W-Ni compound WNi4 [I4/mmm]; r2SCAN meta-GGA; mass per unit volume: 11.93 g/cm³; mean NN distance: 2.479 angstrom; lattice parameter a: 2.582 angstrom; c: 17.48 angstrom; average Ni-site bond length (12 nearest neighbors): 2.530 angstrom
Sr-Ag-Al compound SrAg2Al3 [P6/mmm]; DFT (PBEsol); E_form: -0.3 eV per atom
Lu4NbV3Si4 (lutetium niobium vanadium silicide) [I-42m]; r2SCAN meta-GGA (remark: doubtful); mass per unit volume: 7.995 g/cm³; mean NN distance: 2.667 angstrom; lattice parameter a: 5.434 angstrom; c: 14.88 angstrom; average Lu-site bond length (5 nearest neighbors): 2.894 angstrom
RbCrF6 [R-3], -3.6% biaxial strain in the (0001) plane, other dimensions held; mBJ; calculated E_gap: 2.2 eV
Ti-W compound TiW2 [Cmme]; r2SCAN meta-GGA; electronic density of states near the Fermi level (within about 0.2 eV): 1.003 states/eV per atom; polarization-averaged intraband plasma energy: 5.032 eV; direction-averaged resistivity scaling figure of merit (ρ_0λ): 9.062 10⁻¹⁶ Ω m²
Mg2Zn2STe3 [Pm]; DFT (PBEsol); lowest Γ-point phonon frequency excluding acoustic modes (imaginary reported as negative): 34.24 cm⁻¹
Nb-W-Al compound Nb2WAl [P4/mmm]; DFT (PBEsol); volume: 17 Å³/atom
Pd2AgCu3 [P4/mmm]; DFT (PBEsol); E_form: -0.1 eV per atom